| Formula | Symmetry | System | Method | Remark | Result |
|---|---|---|---|---|---|
| one C atom on unsupported pristine monolayer MoS2 in the 1H phase | - | - | r²SCAN+rVV10 | bonds of the sheet break open; a trap on the path costs more to leave; only between two bound sites, not for getting free | ΔZPE of the barrier for passing through the sheet, from the landing site -0.03 eV |
| F_O in a-InGaZnO4 (cooling rate 3 K/ps) | - | oxygen site, original nearest neighbors: Zn 1.97 Å, In 2.10 Å, In 2.27 Å, In 2.45 Å | HSE06 (relaxed in HSE06) | a learned potential made the glass; not checked against measurements; one site in one model | Fermi level, counted upwards from the conduction band minimum, at which the ion takes two electrons and parts into a neutral O vacancy and a distant ion (charge +1) 0.73 eV |
| a-In-Ga-O (cation ratio In:Ga = 3:1) | - | In atom (bonded to 5 O; 2.85 Å from the defect) at an O vacancy (charge +2; the missing O was bonded to 3 In; nearest metals In at 2.5 Å, In at 2.6 Å, In at 2.9 Å, Ga at 3.1 Å and In at 3.2 Å) | HSE06 on r²SCAN geometries | such values missed their lab check, which had only other elements; a learned potential made the glass; includes a lasting rearrangement of the glass | C_Q(¹¹⁵In) 266 MHz |
| gas-phase dissociative ionization e⁻ + MgH(NMe2) → MgH + NMe2⁺ (rearranged) + 2 e⁻ | - | - | CCSD(T)//ωB97X-D3(BJ) | not checked against measurements | thermodynamic threshold (T = 0 K) 8.75 eV |
| additional Si adatom on Mo(110) already carrying 11.4 Si atoms/nm² | - | in-plane cell area 1.75 nm² | optB88-vdW//rev-vdW-DF2 | the same calculation in rev-vdW-DF2 missed its lab check on clean surfaces | energy of formation from SiH4(g) and H2(g) -0.64 eV |
| transition state for conversion of Al(CH3O)2(CH3) and CH3OH into Al(CH3O)3 and CH4 by homogeneous vapor-phase protonolysis | - | on the singlet surface | ωB97X-D3(BJ) | - | d(H–C) of the forming bond 1.47 Å; BO_Mayer(H–C) of the forming bond 0.39 |
| wurtzite gallium nitride | - | iron incorporated on the gallium sublattice neighboring indium incorporated on the gallium sublattice, charge +1, spin 2, about Cs symmetry, nucleus: Ga with 4 N at 1.93 to 1.99 Å, 3.24 Å from the atom with the most spin, mean of 2 alike | HSE06 | - | ⁶⁹Ga quadrupole coupling constant 11.5 MHz; asymmetry parameter η 0.66; local spin population from Voronoi analysis 0.009 electrons; Ns↑ − Ns↓ in the atom's PAW sphere 0.003 electrons; site-projected net spin of p character (PAW sphere) 0.005 electrons; Nd↑ − Nd↓ in the atom's PAW sphere 0.001 electrons |
| third intermediate in the aqueous cleavage of the B-N bond of B(NH2)2-NHB(NH2)2 (a cluster model of boron nitride) by water | - | 3 further explicit waters, in pure water, associative path; at this point: adduct | ωB97M-V/SMD//B3LYP-D4 | - | Wiberg bond index of the B–N bond to the leaving group 0.58; IAO charge on the central B atom 0.77 e; IAO charge on the leaving N -0.70 e; B-O Wiberg bond order (new bond) 0.80 |
| RuCl2(CO)3 on CH3CH(CH2)CH3-covered, Al-terminated RuAl(100) (CH3CH(CH2)CH3 coverage 1.9 nm⁻²) | - | in-plane cell area 1.07 nm² | rev-vdW-DF2 | this method missed its lab check on clean surfaces; it may split as it lands; an adsorbed state may be short-lived | E_ads − E_ads(clean surface), positive if weaker 0.06 eV |
| clean monoclinic ZrO2(001) | - | ordered monolayer of the phosphonic acid C12H27O3P (R-PO(OH)2 → RPO3H* + H*, R = dodecyl, H* on a surface anion), areal density 2.48 nm⁻², 2-molecule supercell | r²SCAN+rVV10 on rev-vdW-DF2 geometries | this kind of calculation missed its lab check; such changes were mostly too negative; the surface may rebuild to a lower form; protons moved, so the layer isn't quite the equation's product; includes a rearrangement of the surface | coating-induced work function change Δφ from the vacuum level shift under flat-band conditions -1.73 eV |
| Mn substituting for Ni at the coincidence interface of Si-terminated NiSi2(111) with O-terminated α-quartz SiO2(0001) | - | solute coverage 1 atom per 0.88 nm², 7:4 coincidence cell, 19.1° rotation, SiO2 strained 2.4% and 2.4% | r2SCAN | not checked against measurements; an idealized interface, with no sites tried inside the SiO2; the partner has distorted | lowest segregation energy, referenced to a substitutional site in bulk NiSi2 (negative values favour segregation) 0.62 eV |
| wurtzite aluminum nitride | P63mc | calcium incorporated on the aluminum sublattice neighboring calcium incorporated on the aluminum sublattice, lowest-energy structure taken separately for each charge | r2SCAN | not checked against measurements | lowest principal value of the force dipole tensor at defect charge q = 0 (positive when it dilates the crystal) 23.8 eV; intermediate principal elastic dipole component, charge 0 (sign convention: positive = expansive) 34.7 eV; maximum eigenvalue of the elastic dipole tensor Pij for q = 0 (positive = expansive) 36.6 eV |
| amorphous In-Ga-Zn oxide (In:Ga:Zn = 3:1:1) | - | O atom (bonded to 4 In; 3.27 Å from the defect) at interstitial H (charge -1; as H on metal; nearest metals In at 1.8 Å, In at 2.2 Å, In at 2.8 Å, Ga at 3.6 Å and In at 3.6 Å) | r2SCAN | such values missed their lab check; a learned potential made the glass; the structure isn't a minimum in HSE06; usually not the lowest form at this charge; includes a lasting rearrangement of the glass | nuclear quadrupole coupling constant C_Q of ¹⁷O -2.09 MHz; electric field gradient asymmetry parameter 0.70 |
| zinc blende gallium arsenide | - | chromium incorporated on the gallium sublattice, charge 0, spin 3/2, about C3v symmetry, nucleus: As with 4 Ga at 2.45 Å, 6.25 Å from the atom with the most spin, mean of 3 alike | DD-PBE0 on HSE06 geometries | the isotropic part lacks core polarization | isotropic hyperfine coupling to arsenic-75 8.74 MHz; ⁷⁵As anisotropic HFCC (A∥ − A_iso)/2 -0.14 MHz |
| the aqueous cleavage of the Ti-O bond of Ti(OH)F2-OTi(OH)3 (a cluster model of TiO2) by HF | - | 3 further explicit waters, etchant at 1 mol/L, an alternative to the lowest path found, a path on which the metal first binds the new group | ωB97M-V/C-PCM//B3LYP-D4 | this method missed its lab check; the metal has fewer neighbors than in many solids, so may react far more easily than its film; the metal may hold too few waters; ωB97M-V's barriers on metals are below measured ones; forms with a further bridge, which can be much lower, were left out | ΔG‡ at 25 °C (maximum rise in G from the reactants or any prior minimum) 83.2 kJ/mol |
| titanium diboride | P6/mmm | interstitial carbon, a further low-energy site, C surrounded by 2 B and 3 Ti, offset 1.61 Å from the closest undisplaced B position | r2SCAN | - | closest C-B contact 1.58 Å; closest C-Ti contact 1.91 Å |